{"formula": "rhombohedral LaAlO3", "case": "Fe on the Al site, net spin 5 μB at charge 0 and 4 μB at charge -1", "xc": "HISS", "remark": "this method missed its lab check", "trap level Et − Ev (0/-) [eV]": 4.00, "trap depth Ec − Et (0/-) [eV]": 2.16}
{"formula": "hydroxylated wurtzite ZnO(0001) with a bridging OH density of 5.6 × 10¹⁴ cm⁻²", "case": "surface O atom (bonded to H and Zn, and to Zn of the adsorbate; donating an H bond to O; 0.7 Å above the adsorbate-free surface's top heavy atom) beside the adsorbed product of the step O-ZnMe* + H2O → O-Zn(OH)* + CH4 (earlier: ZnMe2 binds at O-H and loses Me as CH4), coverage 0.92 per nm²", "xc": "r2SCAN+rVV10", "remark": "the slab has an unscreened polarization field; the product may have lower forms", "O–H bond length [Å]": 0.97, "O–Zn bond length [Å]": 2.02, "surface–adsorbate O–Zn bond length [Å]": 1.92, "r(H···O) as hydrogen-bond donor [Å]": 2.13}
{"formula": "aqueous reaction with reactants H2O2 and SiCl(OH)2(NHSiH3) and products SiH3(NH2) and SiCl(OH)2(OOH)", "case": "undissociated molecules at 1 mol/L in pure water, no explicit solvent", "xc": "LC-ωPBE-D3(BJ)/SMD//B3LYP-D4", "remark": "checked against only a few measurements", "reaction Gibbs energy ΔrG at 25 °C [kJ mol⁻¹]": 1.4}
{"formula": "bare (111) facet of bixbyite-structured Sc2O3", "case": "reaction Sc(Me2amd)2* + H(Me2amd)(g) → Sc(Me2amd)3* + H* (on O) (Me2amd = N,N'-dimethylacetamidinate) at a top Sc atom (originally bonded to 5 O), 1.67 nm² cell", "xc": "RPBE//r2SCAN+rVV10", "remark": "not checked against measurements; a state may be metastable", "ΔE_uptake of the ligand [eV]": 1.01}
{"formula": "wurtzite AlN", "case": "pair made of Mg on the Al site and Be on the Al site, charge 0, spin 1, about C1 symmetry, nucleus: Al with 4 N at 1.87 to 1.90 Å, 1.88 Å from the atom with the most spin", "xc": "r2SCAN on HSE06 geometries", "remark": "the isotropic part lacks core polarization", "isotropic ²⁷Al HFCC [MHz]": -13.9, "²⁷Al anisotropic hyperfine constant b (A∥ = a + 2b) [MHz]": 0.42}
{"formula": "H3O⁺-mediated Si–O bond hydrolysis in Si(OH)3–OSi(OH)2F (SiO2 cluster model) in aqueous solution", "case": "3 further explicit waters, etchant at 1 mol/L, associative path", "xc": "ωB97M-V/SMD//B3LYP-D4", "remark": "this method missed its lab check; a structure keeps a stray imaginary mode; probably too high, as the hydronium must stay beside the bond", "relative Gibbs energy of TS3 (Si-O scission and H transfer, 25 °C, separated reactants = 0) [kJ mol⁻¹]": 88.9}
{"formula": "O adatom on Ru(0001)", "case": "the most weakly bound atom of an adsorbed layer of 15.7 O atoms/nm² (9 per cell), with the others left on the surface, most stable site", "xc": "rev-vdW-DF2", "max. host atom displacement (combined effect of all O in the cell) [Å]": 0.12, "substrate distortion energy E_dist per cell from all oxygen atoms combined [eV]": 0.86}
{"formula": "bare Al(111)", "case": "F atom (bonded to 2 Al of the surface; one of 2 alike) of reacted ClF3 (split into Cl (on Al) and 3 × F (on Al)), coverage 0.91 per nm²", "xc": "PBEsol ΔSCF on r2SCAN+rVV10 geometries", "remark": "its lab check passed, but had no case like this; other products may be lower", "F 1s core-level binding energy (CLBE, Fermi-level reference, aligned to one measured peak) [eV]": 685.61}
{"formula": "hexagonal HfB2", "sg": "#191", "case": "Na on the Hf site", "xc": "r2SCAN meta-GGA", "remark": "not checked against measurements; may not be converged with the cell's size", "Na impurity formation energy, referenced to bulk Na and bulk Hf [eV]": 3.86}
{"formula": "monoclinic ZrO2", "sg": "#14", "case": "Ni on the Zr site, charge +1, spin 1/2, about C1 symmetry, nucleus: Zr with 7 O at 2.04 to 2.42 Å, 2.42 Å from the atom with the most spin", "xc": "r2SCAN on HSE06 geometries", "remark": "a lower, rearranged state exists", "net unpaired spin inside the atomic Voronoi polyhedron [electrons]": -0.010}
{"formula": "clean, distorted cubic TaN(100) surface", "case": "surface Ta atom (bonded to 5 N, and to Si of the adsorbate; 0.6 Å below the adsorbate-free surface's top heavy atom) beside intact adsorbed SiCl4, coverage 0.65 per nm²", "xc": "r2SCAN on r2SCAN+rVV10 geometries", "remark": "the thin slab distorts; the surface is metastable, as it has a lower form; partly dissociated, with a bond stretched by over 18%; at best metastable, as a reacted form is lower", "ground-state Bader charge of Ta [e]": 1.80, "Bader charge on core-ionised Ta, counting the hole's positive charge [e]": 1.28}
{"formula": "Si-H bond oxidation by H2O2 together with NH3 in water, with the Si(SiH3)2F-H cluster representing silicon", "case": "3 further explicit waters, etchant at 1 mol/L, its parts already together, multistep oxidation", "xc": "ωB97M-V/C-PCM//B3LYP-D4", "remark": "this method missed its lab check; probably too high, as this functional overestimates saddles with a long O-O bond", "Gibbs energy at 25 °C of the 2nd TS (forming bond H–O, breaking bonds Si–H and O–O) minus that of the separated reactants [kJ mol⁻¹]": 69.7}
{"formula": "surface-bound SiCl2F2 on (210)-oriented HfSi (silicon termination, axial lengths b < c < a)", "xc": "rev-vdW-DF2", "remark": "this method missed its lab check on binding energies", "G_ads (harmonic), 10 Pa, 200 °C [eV]": 0.67, "G_ads (harmonic), 10 Pa, 300 °C [eV]": 0.91, "G_ads (harmonic), 10 Pa, 400 °C [eV]": 1.15}
{"formula": "gaseous Hhfac", "case": "name: hexafluoroacetylacetone (enol)", "xc": "G0W0@ωB97X-D3(BJ)//ωB97X-D3(BJ)", "vertical ionization energy from occupied level 1 (counted from the HOMO, degenerate levels as one) [eV]": 10.7, "vertical ionization energy from occupied level 2 (counted from the HOMO, degenerate levels as one) [eV]": 11.6, "vertical ionization energy from occupied level 3 (counted from the HOMO, degenerate levels as one) [eV]": 14.6, "vertical ionization energy from occupied level 4 (counted from the HOMO, degenerate levels as one) [eV]": 15.4, "vertical ionization energy from occupied level 5 (counted from the HOMO, degenerate levels as one) [eV]": 15.5, "vertical ionization energy from occupied level 6 (counted from the HOMO, degenerate levels as one) [eV]": 15.8}
{"formula": "single Cu adatom on the Ta_0.75Cr_0.25 top layer of Ta(110)", "xc": "DFT (PBEsol)", "remark": "not checked against measurements; the search for paths was incomplete; a saddle lies slightly off the traced path; the added element's arrangement is assumed", "lowest-barrier direction's hop activation energy [eV]": 0.619, "energy barrier for the exchange mechanism with a surface atom [eV]": 1.128}
{"formula": "tetragonal ordered Ga0.5Al0.5Sb", "sg": "#115", "case": "Y on the Al site, an ordered alloy", "xc": "HSE06 hybrid DFT", "distance between Y and its nearest neighbor Sb in the 0 charge state [Å]": 2.91, "Y displacement from the ideal lattice site, charge state 0 [Å]": 0.05}
{"formula": "Ge(110), with one H on each top Ge atom", "case": "etch step (*Ge)(*GeH)2GeBr + HBr(g) → (*GeH)2GeBr2 + *GeH (HBr breaking the Ge-Ge back bond), 1.36 nm² cell", "xc": "r2SCAN+rVV10", "remark": "this method missed its lab check on barriers", "forward barrier from the adsorbed state [eV]": 1.94, "transition-state energy relative to the separated reactants [eV]": 1.72, "back-reaction barrier [eV]": 1.94}
{"formula": "Al(CH3CH(CH2)CH3)2(EtCp)* → Al(CH3CH(CH2)CH3)2* + EtCp* on the Al-terminated (100) surface of RuAl", "xc": "harmonic transition-state theory on r2SCAN+rVV10//rev-vdW-DF2", "remark": "the same calculation in rev-vdW-DF2 missed its lab check on barriers; an adsorbate's ring lies on the surface, and has nearly left its metal; no saddle, and the path may rise further", "log10(k1/s⁻¹), forward step, T = 200 °C": 11.1, "log10(k1/s⁻¹), forward step, T = 300 °C": 11.3, "log10(k1/s⁻¹), forward step, T = 400 °C": 11.4}
{"formula": "the reaction CH3OH* → CH2OH* + H* on Mo(321) precovered with 1.2 C6H6 per nm²", "case": "1.67 nm² cell", "xc": "optB88-vdW//rev-vdW-DF2", "remark": "the same calculation in rev-vdW-DF2 missed its lab check on clean surfaces' barriers; the clean surface's cell may differ in width", "ETS(covered) − ETS(clean), both relative to the gas phase [eV]": 0.01}
{"formula": "bilayer of GaSe-type GaInS2 (S-Ga-In-S from the bottom) on SnS2 in AbC CaaC stacking", "case": "sites lettered from the bottom, anions in capitals, strained to a common lattice", "xc": "HSE06-D3(BJ) on r2SCAN+rVV10 geometries", "remark": "not checked against measurements", "dipole potential step (upper vacuum relative to lower vacuum) [mV]": -444.1}
{"formula": "regular Hf-O bond near the interface of amorphous-SiO2-supported orthorhombic HfO2(100)", "case": "0.6 Å into the orthorhombic HfO2 from interface 1, total charge 0, reaction: Hf-O + HF → Hf-F + H-O", "xc": "r2SCAN meta-GGA", "remark": "one path at one site in one model; not checked against measurements", "activation energy of the forward reaction [eV]": 0.40, "back-reaction barrier, Eb,rev [eV]": 0.49, "energy difference between final and initial states, E_f − Ei [eV]": -0.09}
{"formula": "aqueous conversion of [Te(C4H3O6)(OH)4]⁻ (octahedral, singlet, ligand bound by 2 alcohol O, protonated at carboxyl O) to [Te(C4H3O6)(OH)4]⁻ (octahedral, singlet, ligand bound by 1 alcohol O and 1 carboxyl O, protonated at alcohol O)", "case": "ligand, in any protonation state: L-tartrate", "xc": "LC-ωPBE-D3(BJ)/SMD//B3LYP-D4 with no outer waters", "remark": "not checked against measurements", "standard Gibbs energy change at 25 °C [kJ mol⁻¹]": -0.5}
{"formula": "c-BN", "case": "N antisite on the B site, charge -1, spin 1/2, about Cs symmetry, nucleus: B with 4 N at 1.48 to 1.58 Å, 1.48 Å from the atom with the most spin, mean of 2 alike", "xc": "HSE06 hybrid DFT", "e²qQ/h for ¹¹B [MHz]": -0.80, "asymmetry parameter η": 0.23, "net unpaired spin inside the atomic Voronoi polyhedron [electrons]": 0.002, "site-projected net spin of s character (PAW sphere) [electrons]": -0.003, "atomic p spin population ρp (PAW sphere) [electrons]": -0.007}
{"formula": "amorphous indium gallium zinc oxide with an atomic ratio of In:Ga:Zn = 3:1:2", "case": "In atom (bonded to 6 O; 3.07 Å from the defect) at an O vacancy holding two H (charge +2; as one H on metal and a hydroxyl; the missing O was bonded to 1 In and 2 Zn; nearest metals Zn at 1.9 Å, Zn at 2.0 Å, In at 2.1 Å, In at 3.3 Å and Ga at 3.4 Å)", "xc": "r2SCAN meta-GGA", "remark": "such values missed their lab check, which had only other elements; a learned potential made the glass", "¹¹⁵In quadrupolar coupling constant C_Q [MHz]": -282, "electric field gradient asymmetry parameter": 0.42}
{"formula": "homogeneous gas-phase protolytic reaction between MoF5 and HCOOH producing Mo(HCOO)F4 and HF", "xc": "ωB97X-D3(BJ)", "length of the new molybdenum–oxygen bond in the first reaction product [Å]": 2.10, "Mayer bond index for the Mo-O bond formed in the first product": 1.22, "Mo Hirshfeld charge (first product) [e]": 1.00, "H–F internuclear separation for the new bond in the second-listed product [Å]": 0.93, "H–F Mayer bond order in the second product (new bond)": 0.97}
{"formula": "vitreous GeO2", "case": "one triplet O2 molecule, at one cell's bottleneck, in a ring of 7 Ge and 7 O atoms, centred 2.24 Å from the nearest atom of the undisturbed glass, closest contact O to O 2.53 Å", "xc": "transition-state theory on r2SCAN+rVV10", "remark": "not checked against measurements; a learned potential made the glass; the search can miss sites where the gas takes an electron or reacts; uncertain by an order of magnitude or more; a real film may be far more permeable", "common logarithm of that cell's permeation coefficient in mol/(m s Pa) for a dilute gas at 25 °C": -22.6, "common logarithm of that cell's permeation coefficient in mol/(m s Pa) for a dilute gas at 200 °C": -19.8, "common logarithm of that cell's permeation coefficient in mol/(m s Pa) for a dilute gas at 400 °C": -18.3}
{"formula": "the aqueous oxidation of the Si-Si bond of SiH2(SiH3)-SiH3 (a cluster model of silicon) by H2O2", "case": "4 further explicit waters, etchant at 1 mol/L, multistep oxidation", "xc": "ωB97M-V/SMD//B3LYP-D4", "remark": "this method missed its lab check", "gas-phase electronic contribution to ΔG‡ at 25 °C [kJ mol⁻¹]": 78.0, "implicit-solvent correction to the activation free energy at 25 °C [kJ mol⁻¹]": -11.0, "ΔZPVE term in ΔG‡ (25 °C) [kJ mol⁻¹]": 0.0, "thermal enthalpy contribution to the Gibbs free energy of activation at 25 °C [kJ mol⁻¹]": -1.3, "entropy correction (-TΔS) to the Gibbs activation energy at 25 °C [kJ mol⁻¹]": 52.8}
{"formula": "O vacancy close to the interface of polar 4H-SiC surfaces with nitrided SiO2", "case": "0.6 Å into the amorphous SiO2 from interface 2, the C face, (000-1), of 4H-SiC against nitrided SiO2, total charge +1, reaction: among the atoms of Si-H-C, a step that breaks C-H and forms C-Si and O-H", "xc": "HISS", "remark": "one path at one site in one model; the products have a lower arrangement; not checked against measurements", "energy difference between final and initial states, E_f − Ei [eV]": -0.46}
{"formula": "hydroxylated m-HfO2(-111) (2.3 terminal OH and 2.3 μ-OH per nm²)", "case": "band of the bend of OH bonded to Hf (one mode per cell) at the reacting site before the step O-H* + AlEt3 → O-AlEt2* + C2H6, 1.3 nm² cell", "xc": "r2SCAN+rVV10", "remark": "not checked against measurements", "out-of-plane IR intensity per cell [km/mol]": 27}
{"formula": "Si3N4/GaN structure with polar interfaces", "case": "N atom (bonded to 2 Si at 1.63 to 1.65 Å with an angle of 118°; 2.8 Å from the defect's centre; 3.5 Å into the amorphous Si3N4 from the interface at the Ga face (0001) of GaN) at an N vacancy (charge 0; spin moment 1 μB; 5.1 Å into the amorphous Si3N4 from the interface at the Ga face (0001) of GaN) in a stack", "xc": "HSE06 ΔSCF", "remark": "atoms' shifts narrowly missed their lab check; one small model of the interface; the mean of any spin-split line; includes a wider rearrangement of the stack; atoms move off their sites; a lower structure may be missing", "defect-induced shift in the N 1s binding energy of the same atom [eV]": -2.06}
{"formula": "amorphous SiO2 surface at a coverage of 4.1 F atoms per nm²", "case": "Cl atom (bonded to Al) of intact adsorbed AlMe2Cl, coverage 0.69 per nm²", "xc": "r2SCAN ΔSCF on r2SCAN+rVV10 geometries", "remark": "its lab check passed, but had no case like this; one small patch, and a learned potential made the glass; the surface is metastable, as it has a lower form; at best metastable, as a reacted form is lower", "Cl 2p3/2 binding energy (referenced to the vacuum level of the adsorbate-free surface, calibrated to one measured line) [eV]": 204.45}
{"formula": "conversion of adsorbed Rh(CH2CHCH2)3 and adsorbed hydrogen into adsorbed Rh(CH2CHCH2)2 and adsorbed CH3CHCH2 on Rh(100)", "xc": "harmonic transition-state theory on rev-vdW-DF2", "remark": "this method missed its lab check on barriers; a bond is so stretched that an adsorbate may be little more than its pieces; the saddle is only one stage's, and another may be higher; the barrier may be far too high, as the path may not begin at the reactant's lowest pose; the path may not begin at the reactant's pose; DFT didn't follow the whole path; the saddle is mainly another motion than the bond's breaking", "log10 of the forward rate constant in s⁻¹ at 200 °C, per site at unit coverages": 0.6, "log10 of the forward rate constant in s⁻¹ at 300 °C, per site at unit coverages": 2.7, "log10 of the forward rate constant in s⁻¹ at 400 °C, per site at unit coverages": 4.2}